Simulation summary

Measurements on TiN (Fm-3m) find a shear modulus of 192 GPa (cubic), a Young's modulus of 350 GPa, a C11 of 625 GPa (cubic) and a C12 of 165 GPa (cubic). According to DFT (LDA), rock-salt TiN [Fm-3m] has a density of states within about 0.2 eV of the Fermi energy of 0.393 states/eV per atom, an avg. Fermi velocity v_F of 7.457 10⁵ m/s, a G_H of 212.3 GPa, an aggregate Young's modulus Y (VRH) of 522.2 GPa, a C11 of 694.6 GPa and a C12 of 135.8 GPa.